DFT results

Q: What does r2SCAN + SOC give for electrons in zinc-blende HgSe in F-43m (remark: The undoped crystal's own electrons and holes change the coefficient by 10 μV/K or more up to 10¹⁸ per cm³ at 300 K, up to 10¹⁹ at 600 K and up to 10¹⁹ at 900 K, and the second set's often at heavier doping and lower temperature too. Those values hang on the overlap, and on giving electrons and holes the same relaxation time. r2SCAN can close a real gap. HSE06 gives these bands no gap)?
A: The Seebeck coefficient α for a doping density of 1e+18/cm³ at 600 K is -49 μV/K, the Seebeck coefficient α for a doping density of 1e+19/cm³ at 600 K is -77 μV/K and the Seebeck coefficient α for a doping density of 1e+20/cm³ at 600 K is -48 μV/K.

Q: What does DFT (r2SCAN) give for R-niobia in C2/m, #12?
A: The Fröhlich coupling constant α for electrons is 1.83, the conduction-band polaron binding energy is 166 meV, the polaron mass for electrons is 1.0 m_e, the dimensionless Fröhlich hole–phonon coupling constant is 3.59, the hole-polaron binding energy Eb is 335 meV and the effective LO phonon energy ħω_LO is 89 meV.

Q: What does DFT (r2SCAN) give for tetragonal CrGaO6Pt in P42nm, #102 (remark: without LO-TO splitting)?
A: The maximum zone-center phonon frequency (no LO-TO splitting) is 755 cm-1.

Q: What does HSE06 + SOC give for rhombohedral CdSe2Zn in R3m, #160?
A: The undoped electrical conductivity over relaxation time at 900 K is 0.00021 ×10¹⁸ per Ω m s.

Q: What does hybrid DFT (HSE06) give for the C 1s core level of orthorhombic CFLaN2 in Cmcm, #63?
A: The core-level binding energy referenced to the VBM is 284.57 eV.

Q: What does hybrid DFT (HSE06) give for electrons in DyAuPb in F-43m?
A: The (S²σ/τ)_max at T = 300 K is 16 ×10¹⁰ W/(m K² s), the (S²σ/τ)_max at T = 600 K is 38 ×10¹⁰ W/(m K² s) and the (S²σ/τ)_max at T = 900 K is 64 ×10¹⁰ W/(m K² s).

Q: What does r2SCAN + SOC give for electrons in H5As3O10 in P-1?
A: The Seebeck coefficient α for a doping density of 1e+18/cm³ at 600 K is -506 μV/K, the Seebeck coefficient α for a doping density of 1e+19/cm³ at 600 K is -310 μV/K and the Seebeck coefficient α for a doping density of 1e+20/cm³ at 600 K is -134 μV/K.

Q: What does hybrid DFT (HSE06) give for orthorhombic BiInS4Zn in Imma, #74?
A: The ε_inf is 7.63, the n is 2.76, the optical birefringence is 0.059, the reflectance R (hν < Eg) is 0.219 and the electronic contribution to the polarizability is 26.8 Å³ per formula unit.

Task: estimate the DFT (r2SCAN) result for hexagonal PSbTiZr in P63mc, #186.
Answer: resistivity ρ at 300 K 33 μΩ cm

Q: What does r2SCAN + SOC give for Hg3Te2S in Cmc21 (remark: The undoped crystal's own electrons and holes change the coefficient by 10 μV/K or more up to 10¹⁹ per cm³ at 300 K, up to 10²⁰ at 600 K and up to 10²⁰ at 900 K, and the second set's often at heavier doping and lower temperature too. Those values, of which some even have their sign reversed, hang on the gap, and on giving electrons and holes the same relaxation time. r2SCAN usually makes a gap too narrow)?
A: The carrier concentration n = p in the undoped material at 300 K is 1.9e+18 cm^-3, the carrier concentration n = p in the undoped material at 600 K is 6.3e+18 cm^-3 and the carrier concentration n = p in the undoped material at 900 K is 1.3e+19 cm^-3.

Task: estimate the r2SCAN + SOC result for electrons in AgNbS3 in Cmcm (remark: The undoped crystal's own electrons and holes change the coefficient by 10 μV/K or more up to 10²⁰ per cm³ at 300 K, up to 10²⁰ at 600 K and up to 10²⁰ at 900 K, and the second set's often at heavier doping and lower temperature too. Those values, of which some even have their sign reversed, hang on the overlap, and on giving electrons and holes the same relaxation time. r2SCAN can close a real gap. HSE06 gives these bands a gap of 0.29 eV).
Answer: (S²σ/τ)_max at T = 900 K subject to abs(S) ≥ 100 μV/K 18 ×10¹⁰ W/(m K² s)

Q: What does r2SCAN + SOC give for electrons in Cs7Au5O2 in Immm (remark: The undoped crystal's own electrons and holes change the coefficient by 10 μV/K or more up to 10¹⁸ per cm³ at 900 K, and the second set's often at heavier doping and lower temperature too. Those values hang on the gap, and on giving electrons and holes the same relaxation time. r2SCAN usually makes a gap too narrow. HSE06 gives these bands a gap of 1.71 eV)?
A: The Seebeck coefficient α for a doping density of 1e+18/cm³ at 900 K is -570 μV/K, the Seebeck coefficient α for a doping density of 1e+19/cm³ at 900 K is -426 μV/K, the Seebeck coefficient α for a doping density of 1e+20/cm³ at 900 K is -236 μV/K and the Seebeck coefficient α for a doping density of 1e+21/cm³ at 900 K is -80 μV/K.